We ran DFT (PBEsol) on Ti substituting for Si at the (131) twin boundary in C54 TiSi2 (one antisite atom per 0.73 nm², with a the shortest axis and c the longest) (remark: not checked against measurements) and found that its Rice-Wang change in the work of separation per antisite atom (negative if embrittling) (antisite atom at its most stable site on either fracture surface) is 0.01 eV. When the gas-phase ion-pair dissociation e⁻ + WF$_3$Cl$_2$ → WF$_2$Cl$_2$⁺ + F⁻ + e⁻ is calculated with ωB97M-V//ωB97X-D3(BJ) (remark: not checked against measurements), the thermochemical threshold energy at 0 K is 9.73 eV. We ran transition-state theory on ωB97M-V//r2SCAN+rVV10 with a CCSD(T) cluster correction on the reaction N-SiCl3* + H → N-SiCl2* + HCl (ligand's removal by a hydrogen atom; following N-H* + SiCl4 → N-SiCl3* + HCl; the grafted Si is bonded to one NH of the surface) on β-Si3N4(0001) with 6.0 NH2 and 6.0 NH per nm² (1.50 nm² cell) (remark: not checked against measurements; a lower path may exist) and found that its log10 of the rate of crossing the barrier in s⁻¹ (from the gas at 1 Torr, per free site, 100 °C) is -6.9, its log10 of the rate of crossing the barrier in s⁻¹ (from the gas at 1 Torr, per free site, 200 °C) is -4.3, its log10 of the rate of crossing the barrier in s⁻¹ (from the gas at 1 Torr, per free site, 300 °C) is -2.6 and its log10 of the rate of crossing the barrier in s⁻¹ (from the gas at 1 Torr, per free site, 400 °C) is -1.4. When Zr$_5$AlSn$_3$ in P6$_3$/mcm (r2SCAN-relaxed structure) is calculated with PBEsol + Boltzmann transport with a constant mean free path (remark: the same calculation in r2SCAN missed its lab check; so anisotropic that a polycrystal's value can lie far from the mean), the apparent carrier density from the size of the mean Hall coefficient at 295 K is 2.07 ×10²² cm⁻³ and the Hall mobility at 295 K per nm of mean free path is 1.38 cm²/(V s). We ran RPBE//rev-vdW-DF2 on the reaction HfI2* + H* → HfI* + HI* on Si-terminated HfSi(210) (axes b < c < a) (remark: the saddle is only one stage's, and another may be higher; DFT didn't follow the whole path) and found that its activation barrier from the separately adsorbed reactants is 2.66 eV. When the removal of one surface atom as IrF6(g) on initially unpassivated iridium (111) surface with fluorine adsorbed to an areal density of 23.6 atoms/nm² (surface area of 0.76 nm² per cell) is calculated with rev-vdW-DF2//r2SCAN+rVV10 (remark: not checked against measurements; a rebuilt layer, which a real surface needn't reach; an upper bound), the removal energy (at the easiest site found, with any ligands taken from the surface) is 1.82 eV. When an In atom (neighbours O at 2.12, 2.18, 2.26, 2.27, 2.31 and 2.37 Å; nearest metal In at 3.26 Å; 5.87 Å from the defect) at an O vacancy holding one H (charge 0; as H on metal; the missing O was bonded to 2 In and 1 Ga; nearest metals Ga at 1.9 Å, In at 2.2 Å, In at 2.3 Å, In at 3.4 Å and In at 3.5 Å) in amorphous indium-gallium oxide (2:1 In:Ga) is calculated with r2SCAN meta-GGA (remark: not checked against measurements; a learned potential made the glass; this method's Ga and In couplings were 30 to 70% too small in two measured radicals; the isotropic part lacks core polarization; this form is never the stable one in HSE06), the isotropic ¹¹⁵In hyperfine coupling is 50.7 MHz, the principal ¹¹⁵In hyperfine value (smallest in size) is 49.9 MHz, the principal ¹¹⁵In hyperfine value (middle in size) is 50.0 MHz and the principal ¹¹⁵In hyperfine value (largest in size) is 52.1 MHz. When reconstructed bare β-Ga$_2$O$_3$(010) after substitution of Cl for O (2.9 O sites per nm², 2 Cl per site) (surface area of 1.37 nm² per cell) is calculated with r2SCAN+rVV10 (remark: a rebuilt layer, which a real surface needn't reach), the mean Bader charge (added Cl bonded to 2 Ga) is -0.58 e and the mean Cl-Ga bond length (added Cl bonded to 2 Ga) is 2.339 Å. We ran r2SCAN + Kubo-Greenwood on PBEsol geometries on the amorphous phase of Ru$_{80}$Al$_{20}$ (liquid-quenched, without atomic vibrations) (remark: this method missed its lab check on glasses; one sample is partly crystalline; a learned potential made the glass) and found that its residual resistivity is 124 μΩ cm. We ran r2SCAN+rVV10 on the reaction N-H* + Si3H8 → N-SiH(SiH3)2* + H2 on amorphous Si$_2$N$_2$O slab bearing NH$_2$ (1.7 nm⁻²), OH (3.4 nm⁻²) and NH (3.4 nm⁻²) (A = 1.18 nm² per cell) (remark: its edge-sharing tetrahedra may be unusually reactive; one patch of a glass that a learned potential made; the slab has a lower form) and found that its length of the new Si-N bond in the product is 1.76 Å and its length of the new H-N bond in the product is 1.01 Å. We ran DD-PBE0 on HSE06 geometries on the vacancy–Al complex ($\mathrm{V_{Zn}}$–$\mathrm{Al_{Ga}}$) in InGaZnO$_4$ in P2/m (Ga and Zn ordered in rows, charge -1, spin 1/2, about C1 symmetry, nucleus: In with 6 O at 2.10 to 2.26 Å, 4.64 Å from the atom with the most spin) (remark: this charge is never the stable one) and found that its quadrupole coupling eQVzz/h of ¹¹⁵In is 218 MHz and its net spin on the atom (in its Voronoi cell) is 0.000 electrons. We ran r2SCAN meta-GGA on the bcc-Nb Σ17(530) STGB ([001] tilt axis) (remark: not checked against measurements) and found that its work of cleaving the perfect crystal on the boundary's planes is 4.73 J/m². We ran r2SCAN meta-GGA on a Ga atom (bonded to 4 O; 3.73 Å from the defect) at an O vacancy holding one H (charge -1; as H on metal; the missing O was bonded to 1 In and 2 Zn; nearest metals Zn at 1.9 Å, Zn at 1.9 Å, In at 2.5 Å, Zn at 3.0 Å and Ga at 3.1 Å) in amorphous In-Ga-Zn oxide (In:Ga:Zn = 1:1:4) (remark: not checked against measurements; a learned potential made the glass; metals trap two of the electrons, and in HSE06 such forms are almost never as stable as charge +1; includes a lasting rearrangement of the glass; without the cell's charged background, about 0.2 eV higher per unit of positive charge; with the core hole its sign may differ) and found that its initial-state Ga 1s binding-energy shift (relative to its element's mean in the defect-free film) is -0.09 eV and its initial-state Ga 1s binding-energy shift (relative to the same atom without the defect) is -0.22 eV. When monoclinic (P21/c) Hf0.5Zr0.5O2 with Ga on 18.8% of the cation sites and compensating vacancies on 4.69% of the O sites (stress-free, one quasi-random Hf13Zr13Ga6O61 cell) is calculated with HSE06 hybrid DFT (remark: not checked against measurements; the cell is held, and may deform if free), the mean optical permittivity is 4.20. We ran ωB97M-V//r2SCAN+rVV10 on trimethylindium adsorbed on amorphous SiO$_2$ film surface with an areal OH density of 4.1/nm² (A = 1.45 nm² per cell) (remark: not checked against measurements; one patch of a glass that a learned potential made; the slab has a lower form) and found that its molecular adsorption energy (negative if bound) is -0.85 eV. We ran r2SCAN+rVV10 on r2SCAN geometries on one impact of a neutral 25 eV Xe atom on 1L-MoS$_2$ (incident along the normal, on a line that passes 1.44 Å from S at the top and 1.89 Å from S at the top, slab at 0 K, at the moment of the greatest force on the projectile) (remark: not checked against measurements; one trajectory, not a mean) and found that its potential energy (relative to the slab at rest and the projectile far away) is 9.84 eV.